Calculated properties

crystal, space group, theory, electronic DOS at the Fermi energy [per eV per atom]
intermetallic Ca3Au8In, R3m, r²SCAN, 0.42
Pr3PtI3 (praseodymium platinum iodide), I4_132, r2SCAN+rVV10, 0.56
intermetallic V7Rh6, R-3m, r²SCAN, 0.78
Sr2Ni2GeN, Immm, r²SCAN, 0.49
intermetallic Sc4TaRh5, P4/mmm, r²SCAN, 0.54
Fe2TaSi (iron tantalum silicide), Cmcm, r²SCAN, 0.63
YIrIn4, Cmcm, r²SCAN, 0.34
intermetallic ZrCo6Zn6, Immm, r²SCAN, 0.39
SnP2 (tin phosphide), Cmmm, r²SCAN, 0.35
intermetallic FeIr8, I4/mmm, r²SCAN, 0.87
intermetallic BaSr2Ni, Cmcm, r2SCAN+rVV10, 0.53
CuZnF6 (copper zinc fluoride), R-3, r²SCAN, 0.25
intermetallic La6Mg5Sn, Cmmm, r²SCAN, 1.01
YCo2SiB, I4mm, r²SCAN, 0.40
Mn2Co21B6 (manganese cobalt boride), Fm-3m, r²SCAN, 0.87
intermetallic Ta2NbIn, P4/mmm, r²SCAN, 0.45
intermetallic YAu2ZnAl2, P-3m1, r²SCAN, 0.43
intermetallic LiLaMg11, C2/m, r²SCAN, 0.38
intermetallic ScNb2Co9, R-3m, r²SCAN, 1.02
La5Pt2N2 (lanthanum platinum nitride), Ima2, r2SCAN+rVV10, 0.64
intermetallic Ba2PtBi5, I4mm, r2SCAN+rVV10, 0.38
intermetallic Ca2AuBi, P4/mmm, r2SCAN+rVV10, 0.37
intermetallic SrNi6Sn6, Immm, r²SCAN, 0.59
intermetallic SrPtIn, Pnma, r²SCAN, 0.48
FeRh5, C2/m, r²SCAN, 1.05
intermetallic Mg2PdZnGa, P2_1/m, r²SCAN, 0.25
NaAg2CuCl5 (sodium silver copper chloride), Cmc2_1, r2SCAN+U+rVV10, 0.28
Sr2Pd3, Immm, r²SCAN, 0.32
intermetallic La4NiSn8, Pmm2, r²SCAN, 0.37
Ag3Au4Ga2, C2/m, r²SCAN, 0.26
Co2MnNb4Se12 (cobalt manganese niobium selenide), C2/m, r2SCAN+rVV10, 0.22
Mg5Pt4Sn, P4/mmm, r²SCAN, 0.22